DFT results

compound	space group	case	functional	remark	substitution energy [eV]
Li2Sn5	P4/mbm	Li-site In, substituted fraction x = 1/8	DFT-PBE	doubtful: it includes the strain energy of another functional's geometry	1.16